First-principles data

Within r2SCAN with HSE06's shift, 69.4HfO₂-17.6La₂O₃-12.9BaO glass (mol%) (remark: a learned potential made the glass) is found to have a computed E_g (Tauc) of 5.393 eV and a n at 633 nm of 2.059. amorphous As35Ge15Se50 was studied in r2SCAN+rVV10 (remark: a learned potential made the glass), where its clamped-ion relative permittivity equals 8.30 and its ε(0) equals 11.3. Within HSE06, the H interstitial in Sr₂₀Ti₂₀O₆₀ glass (site-to-site average) (remark: this method failed its lab check; a learned potential made the glass) is found to have a (1−/1+) thermodynamic transition level above the valence band edge of 3.86 eV and a (1−/1+) thermodynamic transition level below the conduction band edge of 0.94 eV. Within r2SCAN+rVV10, amorphous Nb78La22 oxide (remark: a learned potential made the glass) is found to have a harmonic specific heat at 500 K of 0.520 J g⁻¹ K⁻¹ and a harmonic specific heat at 600 K of 0.538 J g⁻¹ K⁻¹.